Calculated properties

ωB97X-D3(BJ) predicts that gaseous SnF4(PMe3) (name: tetrafluoro(trimethylphosphine)tin) has a zero point energy (ZPE) of 3.365 eV.

ωB97X-D3(BJ) gives gaseous SnMe2Et⁻ (singlet, anion of: ethyldimethyltin) a zero point energy (ZPE) of 3.644 eV.

ωB97X-D3(BJ) predicts that gaseous BaO⁺ (doublet, cation of: barium monoxide) has a zero point energy (ZPE) of 0.034 eV and an ω_harm of 552 1/cm.

ωB97X-D3(BJ) gives gaseous MgO⁻ (doublet, anion of: magnesium monoxide) a zero point energy (ZPE) of 0.045 eV and an ω_harm of 719 1/cm.